r²SCAN predicts that a random solid solution of Cu₂Zn₀.₅Mg₀.₅SiSe₄ in #31 has an energy of formation of -0.6 eV/atom. r²SCAN gives monoclinic Bi₂CaO₄ in #12 an energy of formation of -1.8 eV/atom.